With r²SCAN+SOC, we obtain for Hg4MgTe5 [I-4m2, tetragonal] (remark: The undoped crystal's own electrons and holes change the coefficient by 10 μV/K or more up to 10¹⁹ per cm³ at 300 K, up to 10¹⁹ at 600 K and up to 10²⁰ at 900 K, and the second set's often at heavier doping and lower temperature too. Those values, of which some even have their sign reversed, hang on the gap, and on giving electrons and holes the same relaxation time. r2SCAN usually makes a gap too narrow. HSE06 gives these bands a gap of 0.22 eV) an a-axis electrical conductivity per relaxation time σ/τ of the undoped material at 300 K of 0.47 ×10¹⁸ per Ω m s, an a-axis electrical conductivity per relaxation time σ/τ of the undoped material at 600 K of 1.3 ×10¹⁸ per Ω m s, an a-axis electrical conductivity per relaxation time σ/τ of the undoped material at 900 K of 2.3 ×10¹⁸ per Ω m s, a ratio of c-axis electrical conductivity to relaxation time at 300 K without doping of 0.33 ×10¹⁸ per Ω m s, a ratio of c-axis electrical conductivity to relaxation time at 600 K without doping of 0.97 ×10¹⁸ per Ω m s and a ratio of c-axis electrical conductivity to relaxation time at 900 K without doping of 1.8 ×10¹⁸ per Ω m s. Calculations on AlInS2 [C2/m, monoclinic] with r²SCAN+rVV10 yield an rms displacement of In along the a axis at 298 K of 0.136 angstrom, a b-axis RMS displacement of In at 298 K of 0.123 angstrom, an In c-axis RMS displacement at 298 K of 0.165 angstrom, an rms displacement of Al along the a axis at 298 K of 0.117 angstrom, a b-axis RMS displacement of Al at 298 K of 0.087 angstrom and an Al c-axis RMS displacement at 298 K of 0.113 angstrom. With DFT-r2SCAN, we obtain for SrGeSeO6 [P312, trigonal] (at 300 K) a median group velocity vg of the heat carriers in the most thermally resistive direction of 2.1 km s⁻¹ and a median lifetime of heat-carrying phonons along the direction of lowest thermal conductivity of 14 ps. With HSE06+SOC, we obtain for holes in Rb3PdF5 [P4/mbm] (remark: The holes are so heavy that they may hop rather than move in bands, which the calculation assumes) a thermopower S with 1e+18 carriers/cm³ at 600 K of 839 μV/K, a thermopower S with 1e+19 carriers/cm³ at 600 K of 641 μV/K, a thermopower S with 1e+20 carriers/cm³ at 600 K of 442 μV/K and a thermopower S with 1e+21 carriers/cm³ at 600 K of 241 μV/K. Calculations on CoSmC2 [Amm2, orthorhombic] with DFT-r2SCAN yield an electron-phonon resistivity at 300 K of 59.0 uOhm cm. Calculations on Sn2TiO6 [P4_2/mnm, tetragonal] with DFT-r2SCAN yield a phonon free energy at 50 K of 71 meV/atom, a phonon free energy at 100 K of 70 meV/atom, a phonon free energy at 200 K of 63 meV/atom, a phonon free energy at 298 K of 49 meV/atom, a phonon free energy at 600 K of -29 meV/atom and a phonon free energy at 1000 K of -188 meV/atom. Experiment gives ThO2 (Fm-3m) an electronic permittivity of 4.3 (square of refractive index above lattice frequencies) and a refractive index of 2.2 (thorianite, fluorite type, at 589 nm, natural mineral, index varies). Calculations on ThO2 [Fm-3m, cubic] with DFT-HSE06 yield an electronic contribution to the dielectric constant of 4.27, an optical refractive index of 2.07, a linear birefringence of 0.000, a below-gap reflectance of 0.121 and an electronic polarizability volume of 5.47 Å³ per formula unit. With r²SCAN+U, we obtain for VTiF6 [R-3, rhombohedral] a specific heat at constant volume at 298 K of 0.770 J/(g K). Calculations on Al4AuPt [P4/mmm, tetragonal] with PBEsol+SOC yield a λe-ph of 0.37, a Σλ_ν/λ for the three lowest phonon branches (ν = 1–3) of 35 %, a critical temperature for superconductivity of 0.14 K, a Tc (anisotropic) of 0.14 K, a critical temperature Tc estimated with McMillan's equation of 0.19 K and an Allen–Dynes Tc of 0.19 K. With r²SCAN+SOC, we obtain for orthorhombic FeSe2 (remark: The undoped crystal's own electrons and holes change the coefficient by 10 μV/K or more up to 10¹⁸ per cm³ at 600 K and up to 10¹⁹ at 900 K, and the second set's often at heavier doping and lower temperature too. Those values hang on the gap, and on giving electrons and holes the same relaxation time. r2SCAN usually makes a gap too narrow) an a-axis electrical conductivity per relaxation time σ/τ of the undoped material at 600 K of 0.0069 ×10¹⁸ per Ω m s, an a-axis electrical conductivity per relaxation time σ/τ of the undoped material at 900 K of 0.17 ×10¹⁸ per Ω m s, an undoped electrical conductivity over relaxation time along the b axis at 600 K of 0.0051 ×10¹⁸ per Ω m s, an undoped electrical conductivity over relaxation time along the b axis at 900 K of 0.14 ×10¹⁸ per Ω m s, a ratio of c-axis electrical conductivity to relaxation time at 600 K without doping of 0.0045 ×10¹⁸ per Ω m s and a ratio of c-axis electrical conductivity to relaxation time at 900 K without doping of 0.12 ×10¹⁸ per Ω m s. Calculations on electron transport in orthorhombic Sb2S3 with r²SCAN+SOC yield a thermopower S with 1e+18 carriers/cm³ at 900 K of -646 μV/K, a thermopower S with 1e+19 carriers/cm³ at 900 K of -448 μV/K, a thermopower S with 1e+20 carriers/cm³ at 900 K of -252 μV/K and a thermopower S with 1e+21 carriers/cm³ at 900 K of -77 μV/K. Calculations on Ca2PbSi3O9 [P-1] with DFT-r2SCAN yield an rms vibrational amplitude of calcium along a single axis at T = 0 K of 0.049 angstrom, an rms vibrational amplitude of lead along a single axis at T = 0 K of 0.036 angstrom, an rms vibrational amplitude of silicon along a single axis at T = 0 K of 0.042 angstrom and an rms vibrational amplitude of oxygen along a single axis at T = 0 K of 0.058 angstrom. Calculations on SrNb8O14 [Pbam] (at 300 K) with DFT-r2SCAN yield a frequency below which phonons contribute 50% of κL in 100 nm grains of 90 1/cm and a frequency below which phonons contribute 90% of κL in 100 nm grains of 258 1/cm. Calculations on InMnBiO6 [P-31c, trigonal] (at 300 K) with r²SCAN+U yield a phonon frequency below which 50% of the heat is carried of 60 1/cm and a phonon frequency below which 90% of the heat is carried of 172 1/cm. Calculations on Bi2SmO4I [P4/mmm, tetragonal] with DFT-r2SCAN yield a phonon free energy at 50 K of 44 meV/atom, a phonon free energy at 100 K of 40 meV/atom, a phonon free energy at 200 K of 23 meV/atom, a phonon free energy at 298 K of -3 meV/atom, a phonon free energy at 600 K of -124 meV/atom and a phonon free energy at 1000 K of -342 meV/atom. With r²SCAN+U, we obtain for FeLi3Na2O4 [Pnnm, orthorhombic] a phonon cutoff frequency of 765 1/cm, a highest zone-center longitudinal optical phonon frequency of 765 1/cm, a first moment of the normalized phonon density of states of 354 1/cm, an equivalent Debye temperature for the first phonon frequency moment of 679 K, a maximum phonon gap width Δω_max of 22 1/cm and a ZPVE of 65.8 meV/atom.